DFT results

HSE run on RbHI2 [I4/mcm] finished: formation energy per atom = -0.89 eV per atom
RPA@r2SCAN run on NiTa [P4/nmm] finished: formation energy per atom = -0.23 eV per atom
MACE-MPA-0 (machine-learned potential) run on TaNb7 [P4/mmm] finished: formation energy per atom = 0.00 eV per atom
r²SCAN run on AlCu2InS2Se2 [C2] finished: formation energy per atom = -0.73 eV per atom
HSE06+D3(BJ) run on SSeTe2Zr2 [P3m1] finished: formation energy per atom = -1.19 eV per atom
GAM run on Al7As4P3 [R3m] (remark: doubtful: it includes the strain energy of another functional's geometry) finished: formation energy per atom = 0.10 eV per atom
rVV10 run on Br5Ge4I3 [Cm] finished: formation energy per atom = -0.82 eV per atom
HSE run on FeTa3 [P4/mmm] finished: formation energy per atom = 0.04 eV per atom